Calculated properties

## NdScTe$_6$ in #6
r2SCAN+rVV10 results
bandwidth of hyperbolic dispersion: 0.27 eV
chroma √(a*² + b*²): 4
color coordinate L*: 65
CIELAB a*: 3
b* component in CIE L*a*b* color space: 3
minimum plasma energy over polarizations: 0.60 eV

## BaZn$_2$O$_3$ in #71
r2SCAN meta-GGA results
static k value: 24.4